First-principles data

At the r²SCAN + SOC level, Cs3K2CeF9 (P-3m1) shows a hole-band spin splitting of 0.00 meV, a k-linear spin-splitting coefficient of the valence band of 0.00 eV Å, an energy separation of the spin-split conduction bands of 0.00 meV and a k-linear conduction-band spin-splitting coefficient of 0.00 eV Å.